Calculated properties

compound	functional	remark	E_ad at the lower side of the step edge (isolated-atom reference, negative = stable) [eV]
single Mn adatom at a triangular-microfacet step edge (B step) on the (111) face of Al	RPBE	the same calculation in r2SCAN+rVV10 missed its lab check on metal adatoms; the adatom is metastable, as it's lower once it enters or rearranges the surface	-2.686